DFT results

Calculations on Mg3O2Se(11-20) (space group P-3m1, no. 164) (film 9.9 angstroms in thickness) with PBE yield an E_vac − EF of 4.0 eV. Calculations on intermetallic FeCoNi(010) (space group Imm2, no. 44) (film 5.3 angstroms in thickness) with PBEsol yield an E_vac − EF of 4.8 eV. Calculations on intermetallic Au5CuSn6(100) (space group C2/m, no. 12) (film 13.2 angstroms in thickness) with r2SCAN yield an E_vac − EF of 4.7 eV. Calculations on a 2D sheet of Ta2Pt2S6TeSe with r2SCAN (remark: doubtful) yield an E_vac − EF of 5.0 eV. With PBE, we obtain for r-TiAl2(001) (film 12.0 angstroms in thickness) an E_vac − EF of 4.3 eV. With PBEsol, we obtain for a (100)-oriented surface of zirconium germanide (ZrGe) (space group Pnma, no. 62) (film 7.0 angstroms in thickness) an E_vac − EF of 2.8 eV. With PBE, we obtain for α-Fe(110) (film 10.0 angstroms in thickness) an E_vac − EF of 4.8 eV. In the lab, it shows a work function of 5.05 eV (bcc, single crystal, (110) face). Calculations on intermetallic NiCu3(11-20) (space group R-3m, no. 166) (film 5.0 angstroms in thickness) with PBE yield an E_vac − EF of 4.2 eV. With r2SCAN, we obtain for MoPAs(010) (space group Cmc21, no. 36) (film 17.3 angstroms in thickness) an E_vac − EF of 4.9 eV. With LDA, we obtain for a 2D sheet of titanium rhodium chloride (TiRhCl6) (space group C2, no. 5) (1 layer thick) (remark: doubtful: the cell's symmetry or starting geometry may have kept it from a lower structure) an E_vac − EF of 5.3 eV. Calculations on a (110)-oriented surface of scandium tantalum gallium arsenide (Sc2Ta2GaAs) (space group F222, no. 22) (film 4.5 angstroms in thickness) with r2SCAN yield an E_vac − EF of 3.8 eV. Calculations on beta-Sn3N4(0001) (space group P63/m, no. 176) (film 5.2 angstroms in thickness) with PBE yield an E_vac − EF of 5.8 eV. With r²SCAN+rVV10, we obtain for a (100)-oriented surface of lanthanum manganese arsenide (LaMnAs) (space group P4/nmm, no. 129) (film 8.0 angstroms in thickness) (remark: doubtful) an E_vac − EF of 2.7 eV. Calculations on a (101)-oriented surface of ruthenium nickel silicide (RuNiSi4) (space group P4/mmm, no. 123) (film 9.6 angstroms in thickness) with PW91 yield an E_vac − EF of 4.9 eV. With LDA, we obtain for the (110) surface of L10 NiFe (space group P4/mmm) (3.5 Å film) an E_vac − EF of 4.6 eV. With LDA, we obtain for hcp Ni(0001) (film 4.0 angstroms in thickness) an E_vac − EF of 5.5 eV. In experiments on Ni (fcc, Fm-3m), the work function is 5.15 eV.